Computed values

[r2SCAN+rVV10] monoclinic C10H13Cl3N4Ni (space group Cc): effective mass of electrons along the crystallographic b axis = 20 mₑ, electron effective mass along [100] = 22 mₑ